r²SCAN+rVV10 run on tetragonal chromium monoboride(110) slab, 4.1 Å thin film (remark: doubtful) finished: average DOS within approximately ±0.2 eV of the Fermi level = 0.628 states/eV per atom
DFT (LDA) run on WMoSi4, (100) film, about 8 Å thick ({001} on the underlying tetragonal axes), with Al for the outermost Si finished: average DOS within approximately ±0.2 eV of the Fermi level = 0.778 states/eV per atom
DFT (LDA) run on TiAl4(001) slab (C2/m, no. 12), 10.2 Å thin film finished: average DOS within approximately ±0.2 eV of the Fermi level = 0.615 states/eV per atom
DFT-PBEsol run on fcc elemental lithium(110) slab, 7.6 Å thin film finished: average DOS within approximately ±0.2 eV of the Fermi level = 0.486 states/eV per atom
DFT-r2SCAN run on In2AlP2Sb(100) slab (I4mm, no. 107), 3.7 Å thin film (remark: doubtful) finished: average DOS within approximately ±0.2 eV of the Fermi level = 0.288 states/eV per atom
DFT (LDA) run on CaF2-type cobalt disilicide(110) slab, 7.5 Å thin film finished: average DOS within approximately ±0.2 eV of the Fermi level = 0.637 states/eV per atom
DFT-r2SCAN run on CoNiAl2 (P21) finished: average DOS within approximately ±0.2 eV of the Fermi level = 0.740 states/eV per atom
DFT-PBEsol run on γ-titanium monoaluminide(110) slab, 9.9 Å thin film finished: average DOS within approximately ±0.2 eV of the Fermi level = 0.886 states/eV per atom
DFT (LDA) run on RuIr5 (C2/m), (100) surface, 6.6 Å film (remark: doubtful) finished: average DOS within approximately ±0.2 eV of the Fermi level = 1.331 states/eV per atom
DFT-PBEsol run on In3GaBi4 (I-42m), (001) surface, 9.8 Å film (remark: doubtful) finished: average DOS within approximately ±0.2 eV of the Fermi level = 0.181 states/eV per atom
DFT-PBE run on hcp iridium(0001) slab, 6.7 Å thin film finished: average DOS within approximately ±0.2 eV of the Fermi level = 1.631 states/eV per atom
DFT-r2SCAN run on CoPdGe(100) slab (P4/nmm, no. 129), 8.9 Å thin film finished: average DOS within approximately ±0.2 eV of the Fermi level = 0.485 states/eV per atom, spin polarization P close to the Fermi level = -26.62 %, maximum local spin moment = 1.724 μB